With DFT (r2SCAN), we obtain for MnTaSi2 (P2_1/m) (non-spin-polarized) a V/N of 14.2 Å³ per atom.
With derived from the RPA on formation and cohesion (on r²SCAN's orbitals), we obtain for Ba5TeS4 (R-3m) a gravimetric heat of formation (RPA, exothermic positive) of 2.404 kJ/g.
Calculations on MoCu2O6 (C2/m) with r²SCAN+rVV10 yield a V/N of 12.5 Å³ per atom.
Calculations on Sn4Ti2Pa2O13 (P1) with hybrid DFT (HSE06) yield a calculated band gap of 2.39 eV.
Calculations on VAl2Cd4Li5S12 (C2) with derived from DFT (r²SCAN) yield an Eg (r2SCAN starting point of G0W0) of 1.05 eV.
With r²SCAN with the coupling to phonons, we obtain for Pd5Ge (C2/m) an electronic specific heat coefficient γ calculated with r2SCAN of 8.92 mJ/(mol K²).
With r²SCAN+rVV10, we obtain for TiMg3Se5 (P2_1/m) a calculated Eg (direct) of 0.08 eV.
With hybrid DFT (HSE06), we obtain for Be2SiON2 (Cmc2_1) a calculated band gap of 7.12 eV.
Calculations on MnCoYF7 (Pna2_1) with r²SCAN+U yield a V/N of 12.5 Å³ per atom.
Calculations on VCuLi2O4 (Pna2_1) (element: Li) with r²SCAN+U yield an average binding energy per Li atom of 3.80 eV, an average voltage for full Li extraction of 3.80 V, a Li-induced volumetric strain with respect to the empty framework of -9.3 %, an E_hull of the fully Li-depleted phase (that phase excluded from the hull) of 120 meV per atom and a gravimetric energy density as a cathode for Li-ion batteries of 1060 Wh/kg.
With r²SCAN+U, we obtain for OsCrNi2O6 (R-3) a V/N of 10.3 Å³ per atom.
With r²SCAN+rVV10, we obtain for Cs5KAsI3 (C2/m) a calculated Eg (direct) of 0.59 eV.
Calculations on SnCr2BaS5 (P-1) with DFT (r2SCAN) yield a V/N of 24.6 Å³ per atom.
With DFT (r2SCAN), we obtain for InCuCa2 (Pnma) a density of 3.90 g/cm³, an energy relative to competing phases of 46 meV per atom, a cohesive energy Ec of 2.94 eV atom⁻¹ and a N(EF) of 0.77 per eV per atom.
Calculations on NiCs2O3 (Pbcm) with DFT (r2SCAN) yield an enthalpy of formation of -1.27 eV atom⁻¹.
With DFT (r2SCAN), we obtain for Hf2GeN4 (Pbam) a magnetic moment of 0.00 μB/atom.